First-principles data

[PET-MAD (a learned potential)] (10-14) grain boundary in Ru, second form, with C in hole 2 and C in hole 3 and C for its tight atom: segregation energy per defect = -0.742 eV, grain boundary energy = 0.312 J/m^2, excess volume ΔV/A = 0.687 Å
[PET-MAD (a learned potential)] N-doped Ir Σ5(210) grain boundary (interstitial site 1, 2× cell): segregation energy per defect = -0.101 eV, grain boundary energy = 1.33 J/m^2, excess volume ΔV/A = 0.522 Å